1. ordered FeTe0.5Se1.5 (space group Pm): LDA energy of mixing from FeTe2 and FeSe2 in the Pnnm structure 37.75 meV/atom